First-principles data

Calculations on MoTa<sub>2</sub>Zn in P4/mmm, No. 123 with HSE yield a heat of formation of -0.11 eV/atom. Calculations on IrTiV<sub>2</sub> in F-43m, No. 216 with HSE (remark: doubtful: it includes the strain energy of another functional's geometry) yield a heat of formation of -0.58 eV/atom. With optPBE-vdW, we obtain for Cs<sub>2</sub>KP in Fm-3m, No. 225 a heat of formation of -0.18 eV/atom. Calculations on CdRhNiTl in F-43m with HSE yield a heat of formation of -0.03 eV/atom. Calculations on Ir<sub>6</sub>TaW in P4/mmm, No. 123 with WC (remark: doubtful: it includes the strain energy of another functional's geometry) yield a heat of formation of -0.49 eV/atom. Experiment gives S3Sc2 (Fddd) a formation enthalpy of -1171.5 kJ/mol, or -2.4284 eV/atom (298 K). Calculations on S<sub>3</sub>Sc<sub>2</sub> in P-3m1, No. 164 with RPA@r2SCAN yield a heat of formation of -2.17 eV/atom. Calculations on Se<sub>2</sub>Te<sub>2</sub>TiZr in P2/m, No. 10 with r2SCAN+D3(BJ) yield a heat of formation of -1.17 eV/atom. Calculations on AsCa<sub>3</sub>N in P6<sub>3</sub>/mmc, No. 194 with r²SCAN yield a heat of formation of -1.19 eV/atom. With optB88-vdW, we obtain for Li<sub>2</sub>S<sub>4</sub>SiZn in I-4, No. 82 a heat of formation of -1.19 eV/atom. Calculations on O<sub>4</sub>Rb<sub>2</sub>Te in I-42m, No. 121 with DFT-LDA yield a heat of formation of -1.52 eV/atom. Calculations on K2CdBr3Cl in Cm with PBEsol+D3 (remark: doubtful: it includes the strain energy of another functional's geometry) yield a heat of formation of -1.61 eV/atom. With MS-B86bl, we obtain for CsSeTeY in R3m, No. 160 a heat of formation of -1.61 eV/atom.